DFT results

Al$_{9}$TaTi$_{2}$ (space group Fmmm, No. 69), neutral H interstitial, 36-atom cell, μ$_{i}$ = μ$_{i}$(pure element) / HSE06 hybrid DFT (remark: doubtful: it includes the strain energy of another functional's geometry) / defect formation energy 0.16 eV
Br$_{2}$Cl$_{2}$Hf (space group P2/c, No. 13), S substitutional on Br, 1-in-12 replacement / DFT (PBEsol) / net spin moment of the cell 1 μB / largest spin moment on one atom 0.836 μB